formula; case; method; d(Si–N) for the bond to the leaving group [Å]; absolute value of the imaginary frequency [cm-1]; r(Si–O, forming) [Å]; entering group–reaction centre–leaving group angle [degrees]
first transition state in the aqueous cleavage of the Si-N bond of Si(NHSiH3)F2-NHSiH3 (a cluster model of silicon nitride) by F⁻; "3 further explicit waters, etchant at 1 mol/L, associative path; at this point: Si-O forms and H transfer"; B3LYP-D4/C-PCM; 1.698; 89; 2.458; 83